the reaction Ru(chd)(CO)2* → Ru(CO)2* + chd* on Ru(0001) (chd: 1,3-cyclohexadiene) was studied in rev-vdW-DF2 (remark: this method puts whole depositions too far uphill), where its reaction energy (each species adsorbed separately) equals -0.16 eV.

Within rev-vdW-DF2, CHCCHC* dissociation into CCHC* and CH* on Ir(111) (remark: not checked against measurements) is found to have a reaction energy (each species adsorbed separately) of -0.05 eV.

the reaction (Cp)* → cyclo[CCHCHCHCH]* + H* on Rh(111) precovered with 4.0 CO per nm² (surface cell area 1.01 nm²) was studied in rev-vdW-DF2 (remark: not checked against measurements), where its reaction energy (each species adsorbed separately) equals 0.82 eV.

the reaction Al(CH3)* + H* → Al* + CH4* on W(110) was studied in optB88-vdW//rev-vdW-DF2 (remark: this method puts whole depositions too far uphill), where its reaction energy (each species adsorbed separately) equals 0.75 eV.